{"compound": "K2PbRh2O6", "space_group": "C2/m", "method": "DFT (r2SCAN)", "electron m* at 3° relative to the a axis [m_e]": 0.82, "b-axis electron effective mass [m_e]": 0.88, "effective mass of electrons at an angle of 3° to the normal of the ab plane [m_e]": 0.99}
{"compound": "Rb3Cd2Cl7", "space_group": "I4/mmm, No. 139", "method": "r²SCAN+rVV10", "in-plane electron effective mass m*_ab [m_e]": 0.35, "m_e* along c [m_e]": 1.6}
{"compound": "Ba2CaSnS4", "space_group": "P2/m", "method": "r²SCAN+rVV10", "b-axis electron effective mass [m_e]": 0.40, "electron effective mass at 2° from [101] [m_e]": 0.43, "electron effective mass at 3° from [10−1] [m_e]": 0.75}
{"compound": "KNbBr6", "space_group": "C2/c, No. 15", "method": "r²SCAN+rVV10", "m_e* at 8° from c [m_e]": 1.3, "b-axis electron effective mass [m_e]": 2.0, "m_e* at 8° from the (100) plane normal [m_e]": 6.3}
{"compound": "Cs3Mn2Br2Cl5", "space_group": "I4/mmm, No. 139", "method": "r²SCAN+U+rVV10", "in-plane electron effective mass m*_ab [m_e]": 0.59, "m_e* along c [m_e]": 2.4}
{"compound": "C6H12O14P2Zn", "space_group": "P-1, No. 2", "method": "r²SCAN+rVV10", "electron m* at 3° relative to the a axis [m_e]": 1.5, "electron effective mass at 5° from the normal to the ac plane [m_e]": 14}
{"compound": "K2Na3SiP3", "space_group": "Pnma, No. 62", "method": "r²SCAN+rVV10", "m_e*[100] [m_e]": 0.60, "b-axis electron effective mass [m_e]": 0.65, "m_e* along c [m_e]": 1.1}
{"compound": "Rb2NaNp3S8", "space_group": "Pc, No. 7", "method": "r²SCAN+rVV10", "b-axis electron effective mass [m_e]": 3.2, "m_e* along c [m_e]": 4.4}
{"compound": "Cs2AgBi", "space_group": "Cmcm, No. 63", "method": "r²SCAN+rVV10", "m_e* along c [m_e]": 0.24, "b-axis electron effective mass [m_e]": 0.25, "m_e*[100] [m_e]": 0.28}
{"compound": "K2CuF8", "space_group": "C2/m, No. 12", "method": "DFT (r2SCAN)", "b-axis electron effective mass [m_e]": 1.9, "m_e* at 2° from c [m_e]": 5.0}
{"compound": "TlCuBr5", "space_group": "C2/c", "method": "r²SCAN+rVV10", "m_e* along c [m_e]": 0.19, "b-axis electron effective mass [m_e]": 1.2, "effective electron mass along a* [m_e]": 5.1}
{"compound": "RbTlCaBr4", "space_group": "I4mm, No. 107", "method": "r²SCAN+rVV10", "in-plane electron effective mass m*_ab [m_e]": 0.79}
{"compound": "KY(SeO3)2", "space_group": "Pnma, No. 62", "method": "DFT (r2SCAN)", "b-axis electron effective mass [m_e]": 3.0, "m_e*[100] [m_e]": 6.0, "m_e* along c [m_e]": 10}
{"compound": "C6H8ClNO3", "space_group": "P2_1/c, No. 14", "method": "r²SCAN+rVV10", "electron m* at 2° relative to the a axis [m_e]": 5.1, "b-axis electron effective mass [m_e]": 17, "effective mass of electrons at an angle of 2° to the normal of the ab plane [m_e]": 45}
{"compound": "Li2CuPa2S6", "space_group": "C2/m, No. 12", "method": "DFT (r2SCAN)", "electron m* at 6° relative to the a axis [m_e]": 4.5, "effective mass of electrons at an angle of 6° to the normal of the ab plane [m_e]": 10, "b-axis electron effective mass [m_e]": 16}
{"compound": "Sc4Hf3O12", "space_group": "P1, No. 1", "method": "DFT (r2SCAN)", "electron m* at 18° relative to the a axis [m_e]": 2.7, "electron effective mass at 17° from the normal to the ac plane [m_e]": 4.4, "m_e* at 5° from c [m_e]": 16}
{"compound": "Ba2SeF2", "space_group": "Fddd", "method": "r²SCAN+rVV10", "b-axis electron effective mass [m_e]": 0.61, "m_e*[100] [m_e]": 0.78, "m_e* along c [m_e]": 1.4}
{"compound": "La2NiO4", "space_group": "P42/ncm", "method": "r²SCAN+U", "in-plane electron effective mass m*_ab [m_e]": 0.73, "m_e* along c [m_e]": 1.3}
{"compound": "RbFe(SeO3)(SeO4)", "space_group": "R-3m, No. 166", "method": "r²SCAN+U", "in-plane electron effective mass m*_ab [m_e]": 3.6}
{"compound": "Mg(VO)2(PO4)2", "space_group": "P21/c", "method": "r²SCAN+U", "m_e* at 9° from c [m_e]": 1.7, "m_e* at 9° from the (100) plane normal [m_e]": 3.0}
{"compound": "B2S2O9", "space_group": "C2, No. 5", "method": "r²SCAN+rVV10", "effective electron mass along a* [m_e]": 0.59, "b-axis electron effective mass [m_e]": 0.68, "m_e* along c [m_e]": 0.71}
{"compound": "Rb2Pa(BO3)2", "space_group": "R-3m, No. 166", "method": "DFT (r2SCAN)", "in-plane electron effective mass m*_ab [m_e]": 1.8, "m_e* along c [m_e]": 2.5}
{"compound": "CsAuI2Cl", "space_group": "I4/mmm, No. 139", "method": "r²SCAN+rVV10", "in-plane electron effective mass m*_ab [m_e]": 0.12}
{"compound": "KLiPuO3", "space_group": "P2_1/m, No. 11", "method": "DFT (r2SCAN)", "b-axis electron effective mass [m_e]": 5.5}
{"compound": "CsB3O3F2(OH)2", "space_group": "P2_1/c, No. 14", "method": "DFT (r2SCAN)", "m_e* at 6° from c [m_e]": 0.52, "b-axis electron effective mass [m_e]": 0.58, "m_e* at 6° from the (100) plane normal [m_e]": 0.65}
{"compound": "CsTl2PBr6", "space_group": "R3m", "method": "r²SCAN+rVV10", "in-plane electron effective mass m*_ab [m_e]": 0.43, "m_e* along c [m_e]": 3.9}
{"compound": "KUO3I", "space_group": "P21/m", "method": "DFT (r2SCAN)", "b-axis electron effective mass [m_e]": 8.1}
{"compound": "RbSrVS4", "space_group": "P2_1/m, No. 11", "method": "r²SCAN+rVV10", "b-axis electron effective mass [m_e]": 1.0, "electron m* at 19° relative to the a axis [m_e]": 2.7, "effective mass of electrons at an angle of 19° to the normal of the ab plane [m_e]": 4.2}
{"compound": "FrFeMo2O8", "space_group": "P-3, No. 147", "method": "r²SCAN+U", "in-plane electron effective mass m*_ab [m_e]": 2.8, "m_e* along c [m_e]": 41}
{"compound": "NH4Ni(HCO2)Cl2", "space_group": "C2/c, No. 15", "method": "r²SCAN+U+rVV10", "m_e* at 3° from c [m_e]": 2.6, "m_e* at 3° from the (100) plane normal [m_e]": 6.7}
{"compound": "PdBr3", "space_group": "C2/c, No. 15", "method": "r²SCAN+rVV10", "b-axis electron effective mass [m_e]": 0.48, "electron effective mass at 5° from [101] [m_e]": 0.54, "electron m* at 24° relative to the a axis [m_e]": 1.3}
{"compound": "indium manganite", "space_group": "P2_1/m, No. 11", "method": "r²SCAN+U", "b-axis electron effective mass [m_e]": 0.42, "effective mass of electrons at an angle of 6° to the normal of the ab plane [m_e]": 0.43, "electron m* at 6° relative to the a axis [m_e]": 0.99}